Simulation summary

Compound & Space group & System & Method & Remark & Result \\
\hline
anti-Th3P4-type Gd₄Sb₃ & - & Sr_Gd, substitution level 1/16 & HSE06 & - & density of states within about 0.4 eV of the Fermi energy 0.291 states/eV per atom; spin polarization near the Fermi level 81.25 %; net μ_spin per cell 116 μ_B; maximum local spin moment 7.470 μ_B \\
SnPb₅Se₈ & C2/m, monoclinic & - & r2SCAN+rVV10 & - & ΔH_f -0.46 eV atom⁻¹ \\
SrCa₂Te₃ (001) & Immm, orthorhombic & 6.8 Å slab & r2SCAN & - & surface energy σ 0.77 J/m2 \\
Pd₈In & - & slab model of the (110) surface, roughly 12 Å in thickness, corresponding to a {100} face of the cubic parent & PBEsol & - & density of states within about 0.2 eV of the Fermi energy 1.273 states/eV per atom \\
Ni₃Cu₅ & Cmmm, orthorhombic & - & r2SCAN & - & polycrystalline shear modulus in the Voigt-Reuss-Hill approximation 65.13 GPa; Hill Young's modulus E_H 175.1 GPa; Poisson's ratio ν_H in the Hill approximation 0.344; longitudinal acoustic velocity (polycrystalline average) 5.423 km s⁻¹; polycrystalline shear wave velocity 2.643 km s⁻¹; Debye temperature from elastic wave velocities 397.6 K \\
Ta₃Mo₂Rh (110) & P4/mmm, tetragonal & 9.1 Å slab & r2SCAN & - & surface energy σ 2.67 J/m2 \\
CuBiO2 & C2/m & - & r2SCAN & - & ΔH_f -0.92 eV atom⁻¹ \\
CoCr₂Te₄ (110) & C2/m, monoclinic & 11.2 Å slab & HSE06 & - & density of states within about 0.2 eV of the Fermi energy 0.287 states/eV per atom; spin polarization near the Fermi level 42.26 %; maximum local spin moment 3.660 μ_B \\
Y3PdAg2 & P4/mmm & - & PET-MAD-S 1.6 (machine-learned potential) & - & cell volume per atom 23.1 A^3/atom \\
aluminum oxychloride (AlOCl) & Pca2₁, orthorhombic & - & rVV10 & - & average electron effective mass 0.46 m₀ \\
Pt₃Si & C2/m, monoclinic & Sn_Si, substitution level 1/8 & HSE06 & - & ΔE_sub 1.21 eV \\
Sc7P3 & P63mc & neutral P vacancy, 40-atom cell & PBEsol & - & density of states within about 0.4 eV of the Fermi energy 1.073 states/eV per atom \\
Hf₂TiRu₆Fe₃C₃ & C2/m, monoclinic & - & r2SCAN & - & density of states within about 0.4 eV of the Fermi energy 0.423 states/eV per atom; mixing energy relative to HfRu₂FeC and TiRu₂FeC in the P4/mmm structure 2.890 meV per atom \\
SbAs₂Se₆ (110) & C2/c, monoclinic & 15.8 Å slab & PBEsol & - & surface energy σ 0.22 J/m2 \\
FeTa₂S₆ & C2/m, monoclinic & nanosheet, layer count 2 & r2SCAN+rVV10 & - & cleavage energy 0.37 J/m2 \\
TaW (100) & P1̄, triclinic & 10.5 Å slab & LDA & - & vacuum work function 4.19 eV \\
YTi2Co3 & P4/mmm & (110) surface, 4.2 Å film & vdW-DF-C09 & doubtful: it includes the strain energy of another functional's geometry & surface energy σ 1.96 J/m2 \\
Ca₃Pd₄Bi₂ & C2/m, monoclinic & - & HSEsol+SOC & - & density of states within about 0.2 eV of the Fermi energy 0.245 states/eV per atom \\
MnAs₂F₁₂ & P1̄, triclinic & nanosheet, 1 ML & r2SCAN+rVV10 & - & ΔH_f -2.43 eV atom⁻¹ \\
Au₃Cu & - & slab model of the (0001) surface, ~12 Å slab cut parallel to {0001} of the hexagonal parent structure, with Pd occupying the outermost Au sites & r2SCAN & - & density of states within about 0.2 eV of the Fermi energy 0.408 states/eV per atom \\
RuRh₄ (001) & I4/m, tetragonal & 5.7 Å slab & SevenNet-0 (machine-learned potential) & - & surface energy σ 2.02 J/m2 \\
PdAu₂Sn₂ (001) & C2/c, monoclinic & 9.8 Å slab & HISS & doubtful: it includes the strain energy of another functional's geometry & surface energy σ 0.82 J/m2 \\
In3B2PAs4 & Imm2 & - & PET-OMat-S (machine-learned potential) & - & ΔH_f 0.14 eV atom⁻¹ \\
In₅PAs₄ (010) & Imm2, orthorhombic & 10.7 Å slab & PBEsol & - & valence band maximum below the vacuum level 4.92 eV \\